According to PBEsol, HfTiGe2Si2 (F222) has a bulk modulus of 138 GPa.

At the LDA level, In2GaSb3(11-20) (P3m1) (4.5 Å thick film) shows an electron affinity of 3.82 eV.

At the PBEsol level, Be4HfTi3Si4 (P2/m) shows a density of states within about 0.4 eV of the Fermi level of 0.281 states/eV per atom.

At the LDA level, B19 Mg0.5Cd0.5(1 1 0) (5.5 Å thick film) shows a work function of 4.21 eV.

At the PET-OMat-S+D3(BJ) (machine-learned potential) level, hexagonal Gd2O3(0001) (P-3m1) (5.8 Å thick film) shows a surface energy of 1.04 J/m2.

At the MACE-MPA-0+D3(BJ) (machine-learned potential) level, ordered In0.5Ga0.5Sb(1 0 0) (Pmn21) (6.6 Å thick film) shows a surface energy of 0.55 J/m2.

According to PBEsol, Hf3Zr2TiN6 (P2/m) has a density of 10.49 g/cm³, a mean distance to the nearest neighbour of 2.219 Å, a lattice constant a of 5.483 Å, a lattice constant b of 3.169 Å, a lattice constant c of 7.739 Å and a β of the conventional cell of 90.01 °.

According to SCAN, Sc2Ge2Se2S3 (P3m1) (remark: doubtful: it includes the strain energy of another functional's geometry) has an energy of mixing from Sc2Ge2Se5 and Sc2Ge2S5 in the P-3m1 structure of 14.80 meV/atom.

According to PET-MAD-S 1.6 (machine-learned potential), Rh_Cu[0] (site 1 of 2) in RhPtCu6 (P-6m2) (vs. pure elements, 24 atoms/cell) has a formation energy of 0.33 eV.

According to MACE-MPA-0 (machine-learned potential), KCrSb2S7 (C2) has a volume of 30.7 Å³/atom.

At the PBE+D3(BJ) level, In2SeS (P-3m1) shows a hole mass (harmonic mean over directions) of 0.190 m_e, a shear modulus (Hill average) of 15.75 GPa, a Young's modulus (Hill average) of 40.19 GPa, an elastic constant C11 of 69.14 GPa and an elastic constant C12 of 23.34 GPa.

At the PBEsol level, S substituting for Br in AgNaBr2 (R-3m) (1 in 14) shows a substitution energy of 1.92 eV.